Simulation summary

compound; system; method; remark; result
Al(N(CH3)2)3 adsorbed on Al/Ni-terminated NiAl(110) precovered with 3.0 (EtCp) per nm²; slab cell with a surface area of 1.64 nm²; r2SCAN+rVV10//rev-vdW-DF2; "the same calculation in rev-vdW-DF2 missed its lab check on clean surfaces; it may split as it lands"; binding energy to the surface (negative if bound) -0.90 eV
octafluorocyclobutane adsorbed on hydroxylated rutile SnO2(110), with 4.7 terminal OH and 4.7 bridging OH per nm²; undissociated, 0.78 molecules/nm²; rev-vdW-DF2//r2SCAN+rVV10; "not checked against measurements; depends on the slab's thickness"; ΔE_ads (negative means binding) -0.32 eV
CH3OH on CH2CHCH2-precovered Rh(211) (2.8 CH2CHCH2/nm²); slab cell with a surface area of 1.07 nm²; r2SCAN+rVV10//rev-vdW-DF2; "the same calculation in rev-vdW-DF2 missed its lab check on clean surfaces; the slab's lower magnetic state isn't used"; "binding energy to the surface (negative if bound) -0.79 eV; change in adsorbate binding energy from the clean surface (positive = weakened, negative = strengthened) 0.19 eV"
hexafluorobutadiene adsorbed on bare Cu(100); coverage 0.99 per nm², intact; rev-vdW-DF2; the same calculation in r2SCAN+rVV10 missed its lab check; ΔE_ads (negative means binding) -0.69 eV